crystal; system; theory; remark; result
cubic diamond (C); C-C pair (Cᵢ–Cᵢ), charge +1, spin 1/2, about C2h symmetry, nucleus: C with 3 C at 1.33 to 1.35 Å, part of the defect and with the most spin, mean of 2 alike; PBEsol on HSE06 geometries; not a gapped ground state in this method; "isotropic ¹³C hyperfine coupling constant 5.77 MHz; dipolar ¹³C hyperfine coupling constant T (A∥ = a_iso + 2T) 22.6 MHz; N↑ − N↓ in the atom's Voronoi cell 0.184 electrons"
4H-SiC; B-B pair (BC–BC), 4H polytype, charge +1, spin 1/2, on the quasi-cubic site of C and the quasi-cubic site of C, about C1 symmetry, nucleus: C with 4 Si at 1.88 to 1.90 Å, 2.97 Å from the atom with the most spin; r2SCAN on HSE06 geometries; "probably depends on the cell's size; in a test radical the isotropic part was over 25% off the all-electron value"; "isotropic ¹³C hyperfine coupling constant 24.9 MHz; dipolar ¹³C hyperfine coupling constant T (A∥ = a_iso + 2T) 11.0 MHz"